Q: What does LAK on r²SCAN geometries give for an O atom (bonded to 1 In and 2 Ga; to 1 In, 2 Ga and 1 Zn without the defect; 3.32 Å from the defect) at an O vacancy holding one H (charge -1; as H on metal; the missing O was bonded to 1 In, 1 Ga and 2 Zn; nearest metals Ga at 1.9 Å, In at 2.2 Å, Zn at 2.2 Å, Zn at 2.7 Å and Zn at 3.6 Å) in amorphous InGaZnO4 cooled from the melt at 270 K/ps (remark: such values missed their lab check; a learned potential made the glass; it may ionize in a larger cell; metals trap two of the electrons, and in HSE06 such forms are almost never as stable as charge +1)?
A: The ¹⁷O QCC (C_Q) is 3.31 MHz.